Relaxed structures from a DFT study of La on Hf's site next to Y on Zr's site in HfZrO4 (Pc); polar orthorhombic phase, Hf and Zr in alternate (001) planes

They can include metastable forms, forms that only their symmetry keeps from distorting, and reference structures, such as a clean host or a free molecule. Many lattices were held, and may come from another functional. Learned potentials proposed many of the starting structures, and made any amorphous part.

A supercell with the defect (23 Hf, 1 La, 96 O, 1 Y and 23 Zr atoms, charge -1, net moment 1 μB), relaxed in HSE06:
144
Lattice="-5.2731 -10.1022 5.0861 -5.25 5.0511 -10.1482 5.2808 -5.0511 -10.1641" pbc="T T T"
Y -0.095 -1.227 -17.72
O -1.357 -4.862 -16.506
O -1.409 0.235 -16.416
O -0.742 -2.215 -15.788
Hf -2.426 -6.075 -15.174
Hf 0.226 -3.866 -15.225
Hf -2.431 -1.165 -15.202
O -1.177 -4.832 -13.961
O -3.821 -0.167 -13.965
O -3.836 -5.205 -13.942
O -1.183 0.193 -13.935
O -1.896 -7.187 -13.413
O -4.557 -2.867 -13.408
O 0.712 -2.885 -13.409
O -1.954 -2.134 -13.339
O -4.464 -7.866 -13.141
Zr -0.141 -6.245 -12.674
Zr 2.478 -3.87 -12.697
Zr -0.137 -1.176 -12.691
Zr -2.765 1.186 -12.675
Zr -2.734 -8.896 -12.623
Zr -5.433 -6.207 -12.634
Zr -2.784 -3.836 -12.647
O 3.763 -5 -11.51
O -1.346 -9.921 -11.405
O -4.038 -5.215 -11.384
O 1.195 -5.216 -11.412
O -1.407 -4.861 -11.41
O -4.011 -0.195 -11.421
O -1.374 0.192 -11.402
O -3.95 -10.228 -11.324
O -0.708 -7.241 -10.865
O 1.957 -2.861 -10.865
O -5.965 -2.196 -10.885
O -0.691 -2.192 -10.864
O -5.971 -7.212 -10.817
O -3.34 -2.864 -10.836
O -3.305 2.162 -10.85
O -3.294 -7.91 -10.729
Hf -2.455 -11.26 -10.156
Hf 0.196 -8.931 -10.168
Hf -2.418 -1.179 -10.162
Hf -5.052 1.176 -10.155
Hf -5.072 -8.921 -10.137
Hf 2.788 -6.253 -10.141
Hf -2.443 -6.205 -10.127
Hf -5.084 -3.864 -10.131
Hf 0.19 -3.874 -10.149
O -1.227 -9.897 -8.916
O 1.357 -5.276 -8.896
O -3.838 -5.232 -8.875
O -6.459 -4.878 -8.886
O 3.865 -4.932 -8.851
O -1.211 -4.845 -8.887
O -3.82 -0.276 -8.901
O -6.45 0.144 -8.916
O -1.189 0.167 -8.893
O -3.842 -10.304 -8.849
O -1.925 -12.289 -8.379
O 3.29 -7.348 -8.426
O 0.729 -2.873 -8.355
O -7.144 -2.203 -8.397
O -4.509 2.03 -8.38
O 0.664 -7.951 -8.34
O -4.582 -7.938 -8.301
O -7.199 -7.214 -8.325
O -1.939 -7.181 -8.297
O -4.564 -2.894 -8.325
O -1.914 -2.186 -8.347
Zr -0.175 -11.242 -7.659
Zr -7.992 -3.91 -7.66
Zr -5.399 -1.161 -7.676
Zr -2.796 -8.897 -7.623
Zr 2.467 -8.926 -7.619
Zr -5.409 -6.243 -7.601
Zr -0.155 -6.228 -7.614
Zr -2.779 -3.864 -7.61
Zr 2.481 -3.907 -7.632
Zr -0.143 -1.19 -7.612
Zr -2.783 1.162 -7.638
O -1.405 -9.781 -6.354
O -9.159 -5.329 -6.406
O -4.029 -10.282 -6.317
O 1.231 -10.286 -6.325
O -3.998 -5.264 -6.328
O 1.232 -5.229 -6.341
O -6.598 -4.857 -6.33
O -1.398 -4.846 -6.335
O -4.045 -0.221 -6.331
O -1.404 0.179 -6.332
O -0.763 -12.062 -5.905
O -8.261 -2.77 -5.858
O -3.345 -7.909 -5.772
O 1.91 -7.908 -5.793
O -5.963 -7.24 -5.782
O -0.689 -7.197 -5.754
O -3.401 -2.844 -5.798
O 1.9 -2.837 -5.809
O -6.044 -2.233 -5.778
O -0.733 -2.205 -5.81
O -3.37 2.208 -5.828
Hf -2.455 -11.223 -5.091
Hf -5.079 -8.92 -5.063
Hf 0.169 -8.908 -5.08
Hf -7.7 -6.216 -5.061
Hf -2.426 -6.235 -5.077
Hf 0.19 -3.873 -5.079
Hf -2.442 -1.179 -5.074
La 0.114 -13.912 -5.041
Hf -5.043 -3.963 -5.048
O -3.839 -10.281 -3.796
O -1.222 -9.899 -3.814
O -3.81 -5.235 -3.815
O -6.405 -4.895 -3.792
O -1.19 -4.87 -3.823
O -3.826 -0.19 -3.808
O -1.192 0.174 -3.827
O -8.942 -5.225 -3.739
O -1.869 -12.316 -3.33
O -4.555 -7.93 -3.26
O -7.163 -7.265 -3.252
O -1.937 -7.217 -3.256
O -4.56 -2.871 -3.283
O 0.709 -2.874 -3.272
O -1.915 -2.206 -3.308
Zr -2.798 -8.909 -2.527
Zr -5.417 -6.257 -2.51
Zr -0.153 -6.223 -2.546
Zr -2.779 -3.866 -2.539
Zr -0.148 -1.189 -2.531
O -4.06 -10.275 -1.263
O -4.027 -5.248 -1.263
O -1.407 -4.869 -1.277
O -1.433 -9.911 -1.245
O -3.382 -2.865 -0.757
O -3.363 -7.91 -0.702
O -5.989 -7.242 -0.69
O -0.703 -2.201 -0.714
Hf -2.471 -11.294 0.007
Hf -5.098 -8.929 0.019
Hf -2.445 -6.227 -0.014
O -3.847 -10.274 1.226
O -3.841 -5.235 1.249
O -4.557 -7.936 1.882
